1. polar orthorhombic hafnium oxide (Pca2_1), H in an interstitial position neighboring Si at the Hf position, charge +1, C1 symmetry, local vibrational mode: the 2nd highest of 2, a bend or wag of H across its bond to O: r²SCAN Δω_harm (H→D at the defect) -318.6 1/cm, harmonic H/D frequency ratio with the defect's H replaced by D 1.357, harmonic wavenumber shift Δν for ¹⁸O-for-¹⁶O substitution at one oxygen atom 0.98 Å from the defect's hydrogen -3.4 1/cm
2. magnesium oxide (MgO), In at the Mg position, charge state +1, free-carrier scattering neglected, defect concentration 1 × 10²⁰ cm⁻³: HSE06 (partly with r²SCAN force constants) + T-matrix and Boltzmann transport (remark: the same calculation in r2SCAN missed its lab check on dopants that give free carriers; the defect's scattering is probably a little low) κ_ph at T = 200 K 58.4 W/m·K, κ_ph at T = 400 K 31.5 W/m·K, κ_ph at T = 600 K 20.9 W/m·K
3. P_Cu at the (101)[010] symmetric tilt grain boundary in θ-CuAl2, 0.92 nm² per solute atom: PBEsol (remark: not checked against measurements; a lower structure of the clean boundary exists; the solute relaxes over 1 Å off that site) segregation energy at the most stable site, relative to a substitutional site in bulk CuAl2 (negative = favorable segregation) 0.23 eV
4. α-quartz silica (P3_221), Sn at the Si position, charge -1, spin 1/2, about C1 symmetry, nucleus: O with 1 Si at 1.59 Å and 1 Sn at 2.07 Å, 2.07 Å from the atom with the most spin: HSE06 (remark: a lower, rearranged state exists) net p-electron spin within the atom's projector augmented-wave sphere 0.153 electrons
5. amorphous In-Ga-Zn oxide (In:Ga:Zn = 2:1:2), H atom (of a hydroxyl; nearest O at 0.997 and 1.70 Å; its O has Ga at 1.91 Å (which has 4 O), Zn at 2.08 Å (5 O), In at 2.57 Å (6 O)) at interstitial H (charge +1; as a hydroxyl; nearest metals Ga at 2.3 Å, Ga at 2.5 Å, Zn at 2.7 Å, Ga at 3.3 Å and In at 3.3 Å): r²SCAN (remark: such values missed their lab check, which had only other elements; a learned potential made the glass; includes a lasting rearrangement of the glass) nuclear quadrupole coupling constant C_Q of ²H 0.204 MHz, asymmetry parameter η of the electric field gradient tensor 0.05
6. adsorbed H atom on NH-precovered Ir(111), NH precoverage 5.8 × 10¹⁴ cm⁻², supercell area of 1.03 nm²: rev-vdW-DF2 shortest interfacial H–Ir bond, adsorbate H to surface Ir 1.61 angstrom
7. TiCl4 + SiH2Cl2 → Ti(SiHCl2)Cl3 + HCl (silylation, gas phase): CCSD(T)//ωB97X-D3(BJ) (remark: not checked against measurements; its basis overbinds saddles with such heavy atoms, so the barrier is probably too low) activation enthalpy ΔH‡ at 298 K for the singlet pathway from isolated reactants 199.2 kJ/mol
8. missing O atom near the interface of amorphous ZrO2 with amorphous SiO2, 5.4 Å into the amorphous SiO2 from interface 1, total charge 0, reaction: Si-Si + H2 → Si-H + H-Si: RPBE + transition-state theory with a kT/h prefactor (remark: one path at one site in one model; may include a change elsewhere in the stack; not checked against measurements) log10 of the forward rate constant (s⁻¹) from the ZPE-corrected barrier at 125 °C -14.9, log10 of the forward rate constant (s⁻¹) from the ZPE-corrected barrier at 400 °C -3.3, log10(k_rev/s⁻¹) with zero-point energy correction at 125 °C -9.5, log10(k_rev/s⁻¹) with zero-point energy correction at 400 °C -0.1
9. P solute at the Σ3 (111)[1-10] STGB in fcc Cu, substitutional for Cu in the GB plane, 0.66 nm² per solute: r²SCAN (remark: this method missed its lab check) segregation energy relative to a substitutional site in bulk Cu (negative = favorable segregation) -0.03 eV
10. wurtzite ZnO (P63mc), Cu on Zn's site next to N on O's site, charge +2, spin 1, about Cs symmetry, nucleus: O with 1 N at 1.36 Å and 2 Zn at 2.11 Å, 1.36 Å from the atom with the most spin: HSE06 oxygen-17 hyperfine interaction tensor eigenvalue closest to zero -7.81 MHz, ¹⁷O HFC principal value A_ii (second largest in magnitude) 9.65 MHz, principal component of A(¹⁷O) with the largest absolute value -40.6 MHz, core-polarization contribution to the ¹⁷O isotropic hyperfine coupling constant 16.5 MHz
11. gas-phase dissociative ionization e⁻ + ZnMe(tBu) → Zn(tBu)⁺ + CH3 + 2 e⁻: r²SCAN-D4//ωB97X-D3(BJ) (remark: not checked against measurements) thermodynamic threshold (T = 0 K) 9.35 eV
12. YAG garnet, N at the O position: DD-RSH-CAM (remark: a further charge may be stable; the carriers may be the host's own; a charge may not be stable; this method missed its lab check) most positive stable charge state 5 e